r2SCAN gives NbOBr$_2$ (niobium oxide dibromide) in C2, #5 a density of 4.62 g/cm³, an energy above competing phases of -46 meV/atom and a cohesive energy of 4.76 eV/atom.

r²SCAN+rVV10 gives Cl6 Rb2 S1 in Fm$\bar{3}$m, #225 a density of 2.94 g/cm³, an energy above competing phases of -73 meV/atom and a cohesive energy of 2.68 eV/atom.

r²SCAN+rVV10, averaged at 300 K gives Cr1 H1 S2 in R3m, #160 a mean hole mass of 4.07 mₑ.

r2SCAN gives Cd1 H6 Ru1 Sr1 in F$\bar{4}$3m, #216 a volume of 10 Å³ per atom.

r2SCAN gives Bi4ZrTi2O12 in Aea2 a computed band gap of 3.0 eV.

HSE06 predicts that PbTeO$_3$ (lead tellurite) in R3m, #160 has a computed band gap of 2.8 eV.

r2SCAN predicts that alpha-titanium nitride bromide in Pmmn, #59 has a density-of-states mass of the electrons of 1.27 mₑ, an electron mass in the lightest direction of 0.23 mₑ, an electrons' distance to the next band at their edge of 1.39 eV, a density-of-states mass of the holes of 1.15 mₑ, a hole mass in the lightest direction of 0.21 mₑ and a holes' distance to the next band at their edge of 0.20 eV.

r²SCAN+rVV10 gives LaYO2Te in P4/nmm (temperature: 300) a lattice thermal conductivity in its best direction at 300 K by the Boltzmann equation in r2SCAN of 7.90 W/(m K), a lattice thermal conductivity in r2SCAN with dispersion forces at 300 K in the worst direction of 2.69 W/(m K), a ratio of the lattice thermal conductivity in r2SCAN with dispersion forces at 300 K in the best direction to that in the worst of 2.9, a mean lattice thermal conductivity with one isotope of each element at 300 K by the Boltzmann equation in r2SCAN of 6.24 W/(m K), a mean width of the phonons, as a share of their frequency, in r2SCAN with dispersion forces at 300 K of 1.6 % and a share of the lattice thermal conductivity that is tunnelling between modes at 300 K by the Boltzmann equation in r2SCAN of 2 %.

phonons alone in PBEsol, at 300 K, with spin-orbit coupling gives NaHgBi in F-43m a phonon-limited resistivity at 300 K, with spin-orbit coupling of 32.06 μΩ cm and a mean free path of electrons at 300 K, with spin-orbit coupling of 22.5 nm.

r2SCAN gives ZnAu(CN)3 in Aem2 an energy of formation of 0.2 eV per atom.

r2SCAN gives A15 Mo$_3$Ga a net moment of 0.0 μB per atom.

r2SCAN predicts that Ag1 Cl2 Cs3 in P4/mmm, #123 has a volume of 38 Å³ per atom.